DFT results

Within PBEsol, HfTiNi2Si2 [R3m] is found to have a mean electron mass of 0.72 electron masses. PbHgSe2 [Pmc21] was studied in PBEsol, where its mean electron mass equals 0.45 electron masses. Within PBEsol, Sn2SiGeO8 [Pmma] is found to have a mean electron mass of 0.23 electron masses. Within SCAN, PbGe2Se2Te [P3m1] is found to have a mean electron mass of 0.22 electron masses.